Simulation summary

Crystal & Symmetry & Case & Functional & Electronic density of states near the Fermi level (within about 0.4 eV) [states/eV per atom] \\
\hline
La3Pt2In3 & P-62m & Ca substituting for La, 1 in 9 & r2SCAN meta-GGA & 0.582 \\
tetragonal ScPd₂Cu intermetallic & P4/mmm & - & DFT-LDA & 0.439 \\